Simulation summary

GeSi7 [R3], Al on the Ge site, 1 in every 4 substituted by LDA => density of states within about 0.4 eV of the Fermi level 0.141 states/eV per atom
HfSTe3W, freestanding sheet by r2SCAN => density of states within about 0.4 eV of the Fermi level 0.426 states/eV per atom
CdO2Zn [P4/mmm] by PBEsol (remark: doubtful) => density of states within about 0.4 eV of the Fermi level 0.044 states/eV per atom
GeSi4Sn3 [P-43m], Sb on the Sn site, 8.33% Sb substitution by r2SCAN => density of states within about 0.4 eV of the Fermi level 0.229 states/eV per atom
Al4CuPt [P4/mmm], neutral H interstitial defect, supercell of 24 atoms by PBE => density of states within about 0.4 eV of the Fermi level 0.319 states/eV per atom
α-magnesium, neutral monovacancy, supercell of 36 atoms by vdW-DF => density of states within about 0.4 eV of the Fermi level 0.398 states/eV per atom
Ni5Pt3Si4 [P3m1], Bi on the Si site (next to 8 Ni and 3 Pt), 25% Bi substitution by r2SCAN => density of states within about 0.4 eV of the Fermi level 0.423 states/eV per atom
HfMo2ScW2 [Imm2] by r2SCAN => density of states within about 0.4 eV of the Fermi level 0.746 states/eV per atom
Hf2N3Zr2 [R3m], neutral missing N atom (next to 3 Hf and 3 Zr), supercell of 28 atoms by rSCAN (remark: doubtful) => density of states within about 0.4 eV of the Fermi level 0.448 states/eV per atom
Al4CuTi [P4/nmm], Ta on the Ti site, 1 in every 4 substituted by LDA => density of states within about 0.4 eV of the Fermi level 0.666 states/eV per atom
HfZr5N6 [C2/m], F substituting for N (next to 2 Hf and 4 Zr), 8.33% F by r2SCAN+SOC => density of states within about 0.4 eV of the Fermi level 0.320 states/eV per atom
FeCo2Ni [P3m1], neutral Co vacancy (next to 9 Co and 3 Fe), 36-atom cell by r2SCAN => density of states within about 0.4 eV of the Fermi level 0.779 states/eV per atom, spin polarisation near the Fermi level -63.33 %, net spin moment of the cell 60.76 μB, largest spin moment on one atom 2.840 μB
GeO8SiW2 [Cmmm], N on the O site (next to 1 Si), 6.25% N substitution by PBEsol => density of states within about 0.4 eV of the Fermi level 0.155 states/eV per atom
Pd4SiZr [P-6] by PBE => density of states within about 0.4 eV of the Fermi level 0.414 states/eV per atom
double perovskite Ba2CaIrO6, Ru on the Ir site, 1 in every 4 substituted by PBE (remark: not the ground state; doubtful) => density of states within about 0.4 eV of the Fermi level 0.354 states/eV per atom, spin polarisation near the Fermi level 24.91 %, net spin moment of the cell 10.37 μB, largest spin moment on one atom 1.412 μB
Ge3Si5Sn6 [P1], Bi on the Sn site (site 5 of 6), 1 in every 12 substituted by LDA (remark: doubtful) => density of states within about 0.4 eV of the Fermi level 0.153 states/eV per atom
Ta2Nb13C6N9 [Cm], close pair by r2SCAN => density of states within about 0.4 eV of the Fermi level 0.430 states/eV per atom, interaction energy of the pair (negative for attraction) -0.003 eV
HfSi2Ti [Pmn21], As on the Si site (next to 3 Hf, 2 Si and 4 Ti), 1 in every 16 substituted by r2SCAN => density of states within about 0.4 eV of the Fermi level 0.325 states/eV per atom
L21 Co2CrSi, neutral antisite Cr on the Co sublattice, supercell of 32 atoms by PBE (remark: doubtful) => density of states within about 0.4 eV of the Fermi level 0.609 states/eV per atom, spin polarisation near the Fermi level 74.54 %, net spin moment of the cell 29 μB, largest spin moment on one atom 2.016 μB
CN2Ti3 [C2/m], neutral missing C atom, supercell of 30 atoms by r2SCAN => density of states within about 0.4 eV of the Fermi level 0.341 states/eV per atom
Ti6CP5 [P2/m] by r2SCAN => density of states within about 0.4 eV of the Fermi level 0.525 states/eV per atom
PdSe2 (palladium diselenide) [Pbca], As on the Se site, 1 in every 16 substituted by rVV10 => density of states within about 0.4 eV of the Fermi level 0.570 states/eV per atom
N3Nb2Ta [Amm2], Hf on the Ta site, 1 in every 5 substituted by optB88-vdW => density of states within about 0.4 eV of the Fermi level 0.235 states/eV per atom
Hf3MoN4 [Pmn21], Nb on the Hf site (site 1 of 3), 16.7% Nb substitution by r2SCAN+D3(BJ)-ATM => density of states within about 0.4 eV of the Fermi level 0.339 states/eV per atom